First-principles data

formula; symmetry; method; formation energy per atom [eV atom⁻¹]
WMnRu2; Fm-3m; r2SCAN; -0.13